First-principles data

When Nb incorporated on the Ga sublattice (NbGa) in ZnInGaO₄ [R3m, no. 160] is calculated with DD-RSH-CAM, the luminescence band width at 300 K for capture of a hole by the defect with charge +1 is 0.76 eV.
When Nb incorporated on the Al sublattice (NbAl) in wurtzite AlN is calculated with DD-RSH-CAM, the luminescence band width at 300 K for capture of a hole by the defect with charge +1 is 0.66 eV.
When C incorporated on the N sublattice (CN) in InAl₇N₈ [Cm, no. 8] (atomically ordered alloy, substitution at the 2a Wyckoff site, 4 neighbouring Al atoms, average site–Al distance 1.92 Å) is calculated with HSE06 (remark: not checked against measurements), the emission FWHM at 300 K for electron capture in charge state 0 is 0.59 eV.
We ran HSE06 on interstitial Ni (Niᵢ) in B3 AlP (remark: a lower state may be missing; this method missed its lab check on levels) and found that its emission FWHM at 300 K for electron capture in charge state +1 is 0.29 eV.
When H incorporated on the O sublattice (HO) in B-Ta₂O₅ [C2/c, no. 15] (8f Wyckoff site, 2 Ta neighbours, mean distance 1.92 Å) is calculated with HSE06 (remark: this method missed its lab check on levels), the luminescence band width at 300 K for capture of a hole by the defect with charge 0 is 0.66 eV.
When Y incorporated on the Li sublattice (YLi) in ferroelectric LiNbO₃ [R3c, no. 161] is calculated with HSE06, the luminescence band width at 300 K for capture of a hole by the defect with charge +1 is 0.45 eV.
We ran DD-RSH-CAM on Al on Si's site in beta-Si3N4 [P63/m] (remark: this method missed its lab check on levels) and found that its emission FWHM at 300 K for electron capture in charge state 0 is 0.73 eV.
When W on Si's site in Si2ON2 [Cmc21] is calculated with HSE06, the emission FWHM at 300 K for electron capture in charge state +1 is 0.78 eV.
We ran DD-RSH-CAM on Pb incorporated on the Al sublattice (PbAl) in α-Al₂O₃ [R3̄c, no. 167] (remark: a charge may not be stable; this method missed its lab check on levels) and found that its luminescence band width at 300 K for capture of a hole by the defect with charge 0 is 0.86 eV.
We ran DD-RSH-CAM on Co incorporated on the Pb sublattice (CoPb) in tetragonal PbTiO₃ [P4mm, no. 99] (remark: this method missed its lab check on levels) and found that its luminescence band width at 300 K for capture of a hole by the defect with charge -1 is 0.73 eV.
When Ru incorporated on the Ga sublattice (RuGa) in zinc-blende GaP is calculated with HSE06, the luminescence band width at 300 K for capture of a hole by the defect with charge -1 is 0.30 eV.
When Sb on Ga's site in wurtzite GaN [P63mc] is calculated with HSE06 (remark: a charge may not be stable), the luminescence band width at 300 K for capture of a hole by the defect with charge +1 is 0.60 eV.
When Si on Al's site in YAG (Y3Al5O12) [Ia-3d] (on the 24d site with 4 O neighbours at a mean 1.77 Å) is calculated with DD-RSH-CAM (remark: this method missed its lab check on levels), the luminescence band width at 300 K for capture of a hole by the defect with charge 0 is 0.68 eV.
We ran DD-RSH-CAM on Li incorporated on the B sublattice (LiB) in hexagonal BN and found that its emission FWHM at 300 K for electron capture in charge state 0 is 0.71 eV.
We ran HSE06 on Ni on W's site in 2H-WS2 [P63/mmc] (remark: a charge may not be stable; a lower state may be missing; this method missed its lab check on levels) and found that its luminescence band width at 300 K for capture of a hole by the defect with charge -2 is 0.41 eV.
When interstitial Mg (Mgᵢ) in B-Nb₂O₅ is calculated with DD-RSH-CAM (remark: a lower state may be missing; this method missed its lab check on levels), the luminescence band width at 300 K for capture of a hole by the defect with charge +1 is 0.71 eV.
When Ru incorporated on the La sublattice (RuLa) in hexagonal La₂O₃ [P3̄m1, no. 164] is calculated with HSE06, the luminescence band width at 300 K for capture of a hole by the defect with charge -1 is 0.63 eV.
When interstitial Ni in alpha-AlF3 [R-3c] is calculated with DD-RSH-CAM (remark: a lower state may be missing; this method missed its lab check on levels), the luminescence band width at 300 K for capture of a hole by the defect with charge +1 is 0.86 eV.
We ran DD-RSH-CAM on Be on Si's site in alpha-quartz SiO2 [P3221] and found that its emission FWHM at 300 K for electron capture in charge state -1 is 1.02 eV.
When Sb incorporated on the In sublattice (SbIn) in ZB InP is calculated with DD-RSH-CAM, the luminescence band width at 300 K for capture of a hole by the defect with charge +1 is 0.31 eV.
We ran HSE06 on Cr incorporated on the Ti sublattice (CrTi) in anatase (TiO₂) (remark: this method missed its lab check on levels) and found that its emission FWHM at 300 K for electron capture in charge state 0 is 0.73 eV.
When S on O's site in MgO [Fm-3m] is calculated with HSE06, the emission FWHM at 300 K for electron capture in charge state +1 is 0.65 eV.
We ran HSE06 on interstitial Si (Siᵢ) in zinc-blende GaSb [F4̄3m, no. 216] (remark: an unsure finite-size correction; a lower state may be missing; a charge may not be stable; this method missed its lab check on levels) and found that its luminescence band width at 300 K for capture of a hole by the defect with charge +1 is 0.28 eV.
We ran DD-RSH-CAM on Ta incorporated on the Ti sublattice (TaTi) in tetragonal BaTiO₃ (remark: the perfect host is probably unstable at 0 K; this method missed its lab check on levels) and found that its luminescence band width at 300 K for capture of a hole by the defect with charge 0 is 0.75 eV.